DFT results

compound	space group	theory	ionization potential [eV]
RuAsTe(100) surface	P21/c, monoclinic	r2SCAN+rVV10	5.24